Simulation summary

r²SCAN gives Ba2SiGeTe6 (space group P1) an excess enthalpy over a mechanical mixture of P1̄ BaSiTe₃ and P1̄ BaGeTe₃ of 1.096 meV/atom.